Calculated properties

Q: What does HSE06-D3//r2SCAN+rVV10 give for AlMe3 on the 2×1-reconstructed Si(100) surface, Br-terminated with one Br on each dimer atom (coverage 0.85 per nm², reacted: split into AlC2H6Br (with Br from the surface, unbound) and CH3 (on Si), 1 Al-C bond opened) (remark: not checked against measurements; counts from the monomer, though the vapour can be largely dimers; other products may be lower)?
A: The reactive adsorption energy from the gas (negative if exothermic) is -1.49 eV.

Task: estimate the ωB97M-V//r2SCAN+rVV10 result for amorphous Al₂O₃ with 7.2 F per nm², with adsorbed XeF₂ (coverage 0.90 per nm², reacted: split into Xe (unbound) and 2 × F (on Al), 2 Xe-F bonds opened) (remark: not checked against measurements; one small patch, and a learned potential made the glass; the surface is metastable, as it has a lower form; other products may be lower).
Answer: reactive adsorption energy from the gas (negative if exothermic) -3.23 eV

Q: What does rev-vdW-DF2 give for BH3 adsorbed on Ir(111), with a quarter layer of O in fcc hollows (2×2) (coverage 0.98 per nm², reacted: split into B (on Ir and O), 2 × H (on Ir) and OH (with O from the surface, unbound), 3 B-H bonds opened) (remark: not checked against measurements; counts from the monomer, though the vapour can be largely dimers; other products may be lower)?
A: The reactive adsorption energy from the gas (negative if exothermic) is -4.44 eV.

Task: estimate the ωB97M-V//r2SCAN+rVV10 result for NF₃ on clean Si₀.₅Ge₀.₅(100)-p(2×2) with buckled dimers (coverage 0.82 per nm², reacted: split into NF (on Ge and Si), F (on Si) and F (on Ge), 2 F-N bonds opened) (remark: the same calculation in r2SCAN+rVV10 missed its lab check; one random arrangement of the alloy; other products may be lower).
Answer: reactive adsorption energy from the gas (negative if exothermic) -8.14 eV

Task: estimate the rev-vdW-DF2//r2SCAN+rVV10 result for acetic acid adsorbed on bare monoclinic HfO2(-111) (coverage 0.76 per nm², reacted: split into C2H3O2 (on Hf) and H (on O), 1 O-H bond opened) (remark: other products may be lower).
Answer: reactive adsorption energy from the gas (negative if exothermic) -2.60 eV

Task: estimate the RPBE-D3//r2SCAN+rVV10 result for ZrCl4 adsorbed on hydroxylated bixbyite In2O3(111), with 3.4 bridging OH per nm² (coverage 0.56 per nm², reacted: split into ZrCl3 (on In and O) and Cl (on In), 1 Zr-Cl bond opened) (remark: not checked against measurements; other products may be lower).
Answer: reactive adsorption energy from the gas (negative if exothermic) -2.61 eV

Task: estimate the ωB97M-V//r2SCAN+rVV10 result for Al₂Cl₆ adsorbed on the α-cristobalite SiO₂ (101) surface (4.9 single silanols nm⁻²) (coverage 0.61 per nm², reacted: split into 2 × AlCl3 (on O), 2 Al-Cl bonds opened) (remark: the same calculation in r2SCAN+rVV10 missed its lab check; other products may be lower).
Answer: reactive adsorption energy from the gas (negative if exothermic) -1.93 eV

Q: What does rev-vdW-DF2 give for SiCl₄ on Mo(110) precovered with 0.5 ML O in threefold hollow sites, (2×1) cell (coverage 0.89 per nm², reacted: split into SiCl3 (on O) and Cl (on Mo), 1 Si-Cl bond opened) (remark: not checked against measurements; other products may be lower)?
A: The reactive adsorption energy from the gas (negative if exothermic) is -1.75 eV.

Task: estimate the vdW-DF2 result for adsorbed SiHCl₃ on bare Cu(111) (coverage 1.14 per nm², reacted: split into SiHCl2 (on Cu) and Cl (on Cu), 1 Si-Cl bond opened) (remark: the same calculation in r2SCAN+rVV10 missed its lab check; other products may be lower).
Answer: reactive adsorption energy from the gas (negative if exothermic) -0.26 eV

Task: estimate the r2SCAN+rVV10 result for adsorbed H₂O₂ on bare Co(0001) (coverage 1.19 per nm², reacted: split into 2 × OH (on Co), 1 O-O bond opened) (remark: this method missed its lab check; other products may be lower).
Answer: reactive adsorption energy from the gas (negative if exothermic) -5.20 eV

Task: estimate the HSE06-D3//r2SCAN+rVV10 result for AlMe2Cl adsorbed on bare β-Ga2O3(010) (coverage 0.73 per nm², reacted: split into AlCH3Cl (on Ga and O) and CH3 (on Ga), 1 Al-C bond opened) (remark: not checked against measurements; counts from the monomer, though the vapour can be largely dimers; the surface is metastable, as it has a lower form; other products may be lower).
Answer: reactive adsorption energy from the gas (negative if exothermic) -5.19 eV

Q: What does rev-vdW-DF2 give for hexafluorobutadiene adsorbed on bare NiSi(010), in the setting Pnma, whose b is the shortest axis (coverage 0.89 per nm², reacted: split into C4F5 (on Ni and Si) and F (on Si), 1 C-F bond opened) (remark: not checked against measurements; the thin slab distorts; the surface is metastable, as it has a lower form; other products may be lower)?
A: The reactive adsorption energy from the gas (negative if exothermic) is -4.17 eV.

Q: What does HSE06-D3//r2SCAN+rVV10 give for Zr(NMe2)4 adsorbed on bare rutile TiO2(110) (coverage 0.87 per nm², reacted: split into ZrC6H18N3 (on O and Ti) and C2H6N (on Ti), 1 Zr-N bond opened) (remark: not checked against measurements; depends on the slab's thickness; other products may be lower)?
A: The reactive adsorption energy from the gas (negative if exothermic) is -4.54 eV.

Q: What does RPBE-D3//r2SCAN+rVV10 give for HCl adsorbed on fluorinated bixbyite Y2O3(111), with 9.3 F per nm² (coverage 0.52 per nm², reacted: split into Cl (on Y) and H (on O), 1 Cl-H bond opened) (remark: not checked against measurements; one of several forms of this termination; other products may be lower)?
A: The reactive adsorption energy from the gas (negative if exothermic) is -1.26 eV.

Task: estimate the vdW-DF2 result for SiMe2Cl2 adsorbed on bare cubic TaN(100), distorted (coverage 0.65 per nm², reacted: split into SiC2H6Cl (on Ta) and Cl (on Ta), 1 Si-Cl bond opened) (remark: the same calculation in r2SCAN+rVV10 missed its lab check; the thin slab distorts; the surface is metastable, as it has a lower form; other products may be lower).
Answer: reactive adsorption energy from the gas (negative if exothermic) -2.43 eV

Q: What does rev-vdW-DF2 give for adsorbed AsH₃ on bare Pt(111) (coverage 0.94 per nm², reacted: split into As (on Pt) and 3 × H (on Pt), 3 As-H bonds opened) (remark: the same calculation in r2SCAN+rVV10 missed its lab check; other products may be lower)?
A: The reactive adsorption energy from the gas (negative if exothermic) is -3.73 eV.